Computed values

| Compound | Symmetry | System | Theory | Remark | Result | measured |
|---|---|---|---|---|---|---|
| Ir-Cu-Al-Ga compound Ir₄CuAlGa₂ | Amm2, orthorhombic | - | PET-OMAD-S (machine-learned potential) | - | formation energy per atom -0.42 eV/atom | - |
| V-Ni-Zn compound VNi₂Zn | P4/mmm, tetragonal | Al_Zn, 1/8 substitution | PBEsol | - | substitutional energy -0.64 eV | - |
| Ti-Nb-Ni-Ag compound Ti₅NbNi₆Ag₃ | Cmmm, orthorhombic | middle one of the dopant pairs | rev-vdW-DF2 | - | electronic DOS in a window of about ±0.4 eV centered on the Fermi energy 0.856 states/eV per atom | - |
| TiNbCo5Al | P4/mmm | - | r2SCAN | - | cell parameter a 3.816 angstrom; unit-cell parameter c 6.564 angstrom | - |
| Cd₃Mg₂Se₂Te₃ | Imm2, orthorhombic | neutral V_Cd (site 1 of 3), 30-atom supercell, elemental reference states | MS1 | doubtful: it includes the strain energy of another functional's geometry | ΔEf 3.19 eV | - |
| TiNiPt2Al2 | Pm | - | HSE06 | - | calculated Eg 0.00 eV | - |
| In₈PAs₃Sb₄ | Pm, monoclinic | neutral V_Sb (site 4 of 4), 32-atom host supercell | PBEsol | - | calculated E_LUMO − E_HOMO 0.000 eV | - |
| V-Co compound V₁₁Co | Immm, orthorhombic | (001)-oriented surface, d_slab = 18.4 Å | EV93 | - | vacuum work function 4.29 eV | - |
| NbNiSi₂ (niobium nickel silicide) | P4/nmm, tetragonal | (100)-oriented surface, d_slab = 8.9 Å | PBEsol | - | calculated Eg 0.00 eV | - |
| BaZnGe (barium zinc germanide) | - | (112̄0) thin film, thickness t ≈ 9 Å | r2SCAN | - | ionization energy 3.02 eV | - |
| Mg-Hf-Pd compound MgHf₂Pd₉ | P4/mmm, tetragonal | Zn_Pd (site 2 of 4), 1/18 substitution | PBEsol | - | electronic DOS in a window of about ±0.4 eV centered on the Fermi energy 0.314 states/eV per atom | - |
| BZO (BaZrO₃) | I4/mcm, tetragonal | Re_Zr, 1/6 substitution | PBEsol | doubtful: the moment doesn't fit the electron count, so bands are partly filled on this k-mesh | calculated largest energy gap near the Fermi level 1.020 eV; calculated E_LUMO − E_HOMO 0.000 eV | undoped BaZrO3 (cubic perovskite, Pm-3m): band gap 5.3 eV |
| tetragonal perovskite strontium hafnium oxide | - | In_Sr, 1/8 substitution | r2SCAN | - | cell parameter a 5.743 angstrom; unit-cell parameter c 8.260 angstrom; ⟨d⟩ from the doped site to its 8 NNs 2.764 angstrom; relative change in mean atomic volume -0.419 % | - |
| Mo₃B₄ (molybdenum boride) | Immm, orthorhombic | - | rev-vdW-DF2 | doubtful: it includes the strain energy of another functional's geometry | formation energy per atom -0.42 eV/atom | - |
| Ba4Sr4Cu3AgSb4 | P-43m | - | HSE06 | doubtful: it includes the strain energy of another functional's geometry | mixing enthalpy with respect to F4̄3m BaSrAgSb and F4̄3m BaSrCuSb 0.425 meV per atom | - |
| Cs₂Sn₂O₃ (cesium tin oxide) | R3̄m, rhombohedral | neutral V_O, 28-atom supercell, elemental reference states | rMS-RPBEl | doubtful: it includes the strain energy of another functional's geometry | ΔEf 3.65 eV | - |
| Ba-Pt-In compound BaPtIn₃ | P4/nmm, tetragonal | (100)-oriented surface, d_slab = 7.2 Å | HSE06 | - | vacuum work function 3.66 eV | - |
| Al₄InPSb₄ | I4̄, tetragonal | (100)-oriented surface, d_slab = 9.6 Å | r2SCAN | - | ionization energy 5.08 eV | - |
| Ni5SiAs | P4/mmm | Ge substituting for As, 1 in 4 | rVV10 | doubtful: it includes the strain energy of another functional's geometry | substitutional energy -0.14 eV | - |
| La2LuScO6 | P3m1 | (11-20) surface, 3.7 Å film | SOGGA | - | ionization energy 3.90 eV | - |
| LiCsSeO₄ | F4̄3m, cubic | - | MACE-MPA-0 (machine-learned potential) | - | min. optical phonon freq. at Γ (imag. as negative) -76.65 cm-1 | - |
| Ti-Re-Pd-Cu compound TiRe₃Pd₁₀Cu₂ | Pmmm, orthorhombic | - | BEEF-vdW | - | calculated Eg 0.00 eV | - |
| HfZr₂SiO₈ | I4̄, tetragonal | - | PBEsol | - | static relative permittivity 21.8 | - |
| MnPd4Al5 | P4/mmm | (101) surface, 11.8 Å film | LDA | - | electronic DOS in a window of about ±0.2 eV centered on the Fermi energy 0.464 states/eV per atom; DOS spin polarization near EF -19.59 %; maximum atom-resolved spin moment 2.741 μ_B | - |